DFT results

Within GW (G0W0 from PBE), orthorhombic Sr2TiSnO6 (Pmm2) is found to have a computed energy band gap of 3.96 eV.

Within Tersoff (force field), rhombohedral ordered Ge0.9Si0.1 (R3m) is found to have a C44 of 53.13 GPa, an isotropic Poisson ratio (VRH) of 0.202, an estimated Vickers hardness (empirical correlation) of 8.729 GPa, an isotropic aggregate V_P of 5.529 km/s, a transverse elastic wave velocity in the polycrystal of 3.378 km/s and a Debye temperature from elastic constants of 394.3 K.

AgIn (P3m1) (+2.4% biaxial strain in the (0001) plane, other dimensions held) was studied in r2SCAN (remark: doubtful: the k-mesh, or the interpolation on it, may be too coarse), where its density of electronic states g(E) within roughly 0.2 eV on either side of the Fermi level equals 0.335 states/eV per atom.

Within PBE, cubic ordered Al0.75In0.25As (P-43m) is found to have a V/N of 24.8 Å3/atom.